formula & space group & system & theory & result & lab value \\
\hline
Pb$_8$SiC$_7$ & P3m1, No. 156 & P = 2 GPa & LAK & density of states within about 0.4 eV of the Fermi level 0.289 states/eV per atom & - \\
LaRu$_2$Si$_2$ & I4/mmm, No. 139 & - & HSE06 hybrid DFT & calculated band gap 0.00 eV & band gap = 0 eV (ThCr2Si2 type, a metal, no gap) \\